First-principles data

Crystal & Space group & Functional & net magnetization [Bohr magnetons per atom] \\
\hline
triclinic Ru$_{5}$Os$_{4}$Ga$_{3}$Al$_{3}$Si$_{9}$ & P-1, no. 2 & r²SCAN & 0.00 \\
tetragonal tellurium monoxide & P4$_{2}$/mmc, no. 131 & r²SCAN & 0.00 \\